SG4 gives a substitutional Sc impurity at the Y site in In₂YZn [P4/mmm, no. 123] (1/8 substitution) a mean density of states in a window of roughly ±0.4 eV centred on EF of 0.379 states/eV per atom.
HISS gives the (100) surface of NiO₄Ta [I4₁md, no. 109] (film thickness 9.8 Å) a maximum local spin moment of 1.736 μB.
r2SCAN+SOC predicts that a neutral Ru-on-Ga antisite defect in GaPdRuZr [I4̄m2, no. 119] (supercell size: 32 atoms) has a mean density of states in a window of roughly ±0.4 eV centred on EF of 0.394 states/eV per atom.
hybrid DFT (HSE06) gives Sn substituting for Bi (site 1 of 2) in Ni2InBi [P-6m2] (1 in 9) a mean density of states in a window of roughly ±0.4 eV centred on EF of 0.400 states/eV per atom.